## Ga2 Pd1 Sr1 Zn1 (100) [I-4m2], 8.7 Å film
DFT (PBEsol) results
WF: 3.7 eV

## Bi1 In2 Ni1 Pd1 (11-20) [P3m1], 8.9 Å film
r2SCAN+rVV10 results
WF: 4.4 eV

## Co4 Ge6 Zr1 (001) [I-42m], 12.8 Å film
r2SCAN+rVV10 results
WF: 5.1 eV

## La3 Ru1 Sn1, slab model of the (010) surface, about 7 Å thick (on the ordered crystal's own axes), with Ce for the outermost La
DFT (PBEsol) results
WF: 2.7 eV

## P1 Pd1 Ti1, slab model of the (001) surface, about 11 Å thick (on the ordered crystal's own axes), with Zr for the outermost Ti
DFT (PBEsol) results
WF: 3.5 eV

## Se2 Te1, substitutional Ga impurity at the Te site in a sheet, 1 in 16
AM05 results
WF: 5.7 eV

## Al2 Pd8 Sb1 (100) [C2/m], 6.6 Å film
optB88-vdW results
WF: 4.6 eV

## C1 Hf2 N3 Nb2 (110) [P2/m], 8.0 Å film
DFT (r2SCAN) results
WF: 3.7 eV

## Pt3 Ti2 (010) [Cmcm], 9.5 Å film
rev-vdW-DF2 results
WF: 4.7 eV

## Ru2 V3 W1, slab model of the (010) surface, about 13 Å thick ({110} on the underlying cubic axes), with Mn for the outermost Ru
HSEsol results
WF: 5.0 eV

## Os1 Sb1 Ta1, slab model of the (110) surface, about 13 Å thick (on the ordered crystal's own axes), with P for the outermost Sb
BLYP results
WF: 3.6 eV

## Co2 Ni2 Pd1 (10-11) [R-3m], 6.6 Å film
TM results
WF: 4.8 eV

## C6 Nb5 Ti1 (010) [C2/m], 4.7 Å film
BEEF-vdW results
WF: 4.2 eV

## Cu1 Ga2 La1 Zn1 (100) [I-4m2], 6.4 Å film
DFT (PBEsol) results
WF: 3.8 eV

## In2 Pt1 Sc1 (001) [Cmcm], 3.8 Å film
HSEsol results
WF: 4.0 eV

## La5Ag4Cu [P4/mmm], (101) surface, 10.8 Å film
DFT (PBEsol) results
WF: 3.3 eV

## Y3Au2Ag3 [P-62m], (10-10) surface, 12.8 Å film
DFT (r2SCAN) results
WF: 3.5 eV

## B1 Mg2 Pd2 Pt4, slab model of the (101) surface, about 9 Å thick ({111} on the underlying cubic axes), with Cd for the outermost Mg
DFT (PBEsol) results
WF: 5.2 eV

## Pt2 Sc3 Sn3 (10-10) [P-62m], 19.3 Å film
WC results
WF: 3.9 eV

## C1 N1 Ta2 (11-20) [P-6m2], 7.4 Å film
optB88-vdW results
WF: 4.7 eV

## Np1 Pd2 Si2 (100) [I4/mmm], 4.0 Å film
DFT (r2SCAN) results
remark: not the ground state
WF: 4.2 eV

## Ca3 Ga2 Ge2 (010) [Immm], 8.9 Å film
DFT (PBEsol) results
WF: 3.5 eV

## Ge1 Nb1 Ta1 (001) [Pnma], 16.9 Å film
DFT (r2SCAN) results
WF: 4.3 eV

## Ba1 In2 Rh1 (001) [Cmcm], 4.0 Å film
DFT (r2SCAN) results
WF: 3.3 eV